{"compound": "trigonal LiPd2H", "space_group": "P-3m1", "method": "r²SCAN", "magnetization M [μ_B/atom]": 0.00}
{"compound": "orthorhombic LiAlTiO4", "space_group": "Imma", "method": "r²SCAN", "density [g/cm^3]": 3.55, "formation energy with respect to competing phases [meV/atom]": 39, "cohesion energy [eV/atom]": 6.13}
{"compound": "CuAlS2, doped with 10^16 cm⁻³ Zn, grown at 950 °C with anion share 1 and copper share 1", "method": "VASP (PBEsol with hybrid band edges)", "log10 of the p-type carrier density in 1/cm³": 16.03, "log₁₀ of the solute saturation concentration in cm⁻³": 21.06, "chemical-potential supersaturation [eV]": -1.36}
{"compound": "SrCaTi2O6", "space_group": "Pmc21", "method": "r²SCAN", "computed band gap Eg [eV]": 2.75}
{"compound": "hexagonal Pr3Lu2Pt3", "space_group": "P6_3/mcm", "method": "r²SCAN", "remark": "4f moments left out", "magnetization M [μ_B/atom]": 0.00}
{"compound": "hexagonal ZrTa4B10", "space_group": "P6/mmm", "system": "H interstitial defect (H(i))", "method": "r²SCAN", "binding energy of a single interstitial H atom [eV]": -1.92, "volume change on inserting one H atom [Å³]": 2.7, "change in total magnetic moment of the cell on adding one H atom [Bohr magnetons]": 0.00}
{"compound": "K2AgP", "space_group": "Cmcm", "method": "r²SCAN+rVV10", "density [g/cm^3]": 3.29, "formation energy with respect to competing phases [meV/atom]": -45, "cohesion energy [eV/atom]": 2.58}
{"compound": "ilmenite-type MgSnO3", "space_group": "R-3", "method": "HSE06", "computed minimum direct band gap [eV]": 4.73}
{"compound": "triclinic Cs8Sb2O9", "space_group": "P-1", "method": "r²SCAN", "density [g/cm^3]": 4.71, "cohesion energy [eV/atom]": 3.51}
{"compound": "tetragonal copper tungsten selenide", "space_group": "I-42m", "method": "HSE06+D3", "cell volume per atom [Å³ per atom]": 22.3}
{"compound": "orthorhombic ferric arsenate", "space_group": "C222_1", "method": "r²SCAN+U", "magnetization M [μ_B/atom]": 0.00}
{"compound": "RbKSr2F6", "space_group": "Pmc21", "method": "r²SCAN", "density [g/cm^3]": 3.52, "formation energy with respect to competing phases [meV/atom]": 54, "cohesion energy [eV/atom]": 4.70}
{"compound": "Ru: the Ru(0001) surface with 2 Cl and 1 Cu added, and 1 Ru removed, structure 285f9e", "method": "Our DFT code (PBEsol)", "E − E_initial [eV]": 2.45}
{"compound": "LaOI", "space_group": "P4/nmm", "system": "(001) surface", "method": "r²SCAN+D4", "ionisation energy [eV]": 6.82}
{"compound": "4H-Ag", "space_group": "P63/mmc", "system": "(0001) surface", "method": "r²SCAN", "γ_surf [J/m^2]": 0.91, "lab value": "Ag (Fm-3m): mean surface energy 1.14 J/m² (crystal-vapor)"}
{"compound": "orthorhombic Ca2YMg4Ge4", "space_group": "Immm", "method": "r²SCAN", "magnetization M [μ_B/atom]": 0.00}